Compound  Space group  System  Method  Remark  Result
AlRhIrMg  No. 216  -  PET-OMat-S (machine-learned potential)  -  lowest zone-center optical phonon frequency (negative if imaginary) 164.7 cm^-1
Sr4Si3O10  No. 139  -  rigid-ion Morse (force field)  -  lowest zone-center optical phonon frequency (negative if imaginary) 84.95 cm^-1
C2H6Br5SeTa  No. 36  pressure: 2 GPa  PET-OMat-S+D3(BJ) (machine-learned potential)  -  lowest zone-center optical phonon frequency (negative if imaginary) 13.71 cm^-1
SiHBr3  No. 173  -  vdW-DF-cx  doubtful: it relaxed to a cell whose proportions differ from the given one's by over 8%  lowest zone-center optical phonon frequency (negative if imaginary) 34.79 cm^-1
Mg2ZnAl  P4mm  -  PBEsol  -  lowest zone-center optical phonon frequency (negative if imaginary) 116.0 cm^-1
HfRh5  Cmmm  -  PBEsol  -  lowest zone-center optical phonon frequency (negative if imaginary) 124.9 cm^-1
Au3Pt5  No. 166  -  EAM (force field)  -  lowest zone-center optical phonon frequency (negative if imaginary) 47.14 cm^-1
Mo2S2SeTe  P3m1  -1% biaxial strain in the (0001) plane  rev-vdW-DF2  -  lowest zone-center optical phonon frequency (negative if imaginary) 28.58 cm^-1
Cu3Co  No. 129  -  SevenNet-0 (machine-learned potential)  -  lowest zone-center optical phonon frequency (negative if imaginary) 53.77 cm^-1
Al5Ni3Co3Ge  No. 35  -  MACE-MPA-0 (machine-learned potential)  -  lowest zone-center optical phonon frequency (negative if imaginary) 107.4 cm^-1
Cu5Sc  No. 216  -  PBEsol  -  lowest zone-center optical phonon frequency (negative if imaginary) 92.05 cm^-1
Tl4WO5  I4  -  PBEsol  -  lowest zone-center optical phonon frequency (negative if imaginary) 37.45 cm^-1; mean high-frequency relative permittivity 8.400; zero-frequency electronic refractive index (directional average) 2.898; ne − no -0.055
Hg2AuAg3O8  No. 2  -  MACE-MPA-0 (machine-learned potential)  -  lowest zone-center optical phonon frequency (negative if imaginary) 41.09 cm^-1
Mg2Sc6N  Fm-3m  -  r2SCAN  -  lowest zone-center optical phonon frequency (negative if imaginary) 68.36 cm^-1
HfZrCo4  F-43m  -  PBEsol  -  lowest zone-center optical phonon frequency (negative if imaginary) 109.7 cm^-1
SnTe2  No. 164  -  r2SCAN+D3(BJ)  -  lowest zone-center optical phonon frequency (negative if imaginary) 104.9 cm^-1
In2NaCl3  No. 71  -  PBEsol  -  lowest zone-center optical phonon frequency (negative if imaginary) -43.90 cm^-1; mean high-frequency relative permittivity 4.989; zero-frequency electronic refractive index (directional average) 2.233
Zr2HfGeS8  No. 21  -  MACE-MPA-0 (machine-learned potential)  -  lowest zone-center optical phonon frequency (negative if imaginary) -67.13 cm^-1
VSiC2  P3m1  -  MACE-MPA-0 (machine-learned potential)  -  lowest zone-center optical phonon frequency (negative if imaginary) 79.73 cm^-1
In2Au6Co  No. 12  -  SevenNet-l3i5 (machine-learned potential)  doubtful: it relaxed to a cell whose proportions differ from the given one's by over 8%  lowest zone-center optical phonon frequency (negative if imaginary) 29.94 cm^-1
TaZr2Hf3N6  No. 156  -  PET-OMAD-S (machine-learned potential)  -  lowest zone-center optical phonon frequency (negative if imaginary) 62.84 cm^-1
Cd3Ag4MgCa2  No. 115  -  HSE06  -  lowest zone-center optical phonon frequency (negative if imaginary) 37.81 cm^-1
CoV3N2  No. 194  -  SevenNet-0 (machine-learned potential)  -  lowest zone-center optical phonon frequency (negative if imaginary) -76.40 cm^-1
ScSiNO2  Imma  -  SevenNet-l3i5 (machine-learned potential)  -  lowest zone-center optical phonon frequency (negative if imaginary) -73.29 cm^-1
La4SbP2Se  No. 10  -  HSE06  -  lowest zone-center optical phonon frequency (negative if imaginary) 79.57 cm^-1
BeSnPAs  Cc  -  PET-OMAD-S (machine-learned potential)  -  lowest zone-center optical phonon frequency (negative if imaginary) 82.85 cm^-1
ZnMgRb2F6  No. 225  -  PET-MAD-S 1.6 (machine-learned potential)  -  lowest zone-center optical phonon frequency (negative if imaginary) 116.2 cm^-1
cubic Laves phase Pt2Ca  -  -  BLYP  -  lowest zone-center optical phonon frequency (negative if imaginary) 63.92 cm^-1
AuRu2Y3  No. 123  -  SG4  -  lowest zone-center optical phonon frequency (negative if imaginary) 60.71 cm^-1
ordered Sn0.25Ge0.75S  No. 47  -  PBEsol  -  lowest zone-center optical phonon frequency (negative if imaginary) -115.8 cm^-1
C4H3Cl2NS  No. 14  pressure: 1.5 GPa  HSE06+D3(BJ)  -  lowest zone-center optical phonon frequency (negative if imaginary) 23.27 cm^-1
CeAg3Sb2  P-3m1  -  SevenNet-0 (machine-learned potential)  -  lowest zone-center optical phonon frequency (negative if imaginary) 52.94 cm^-1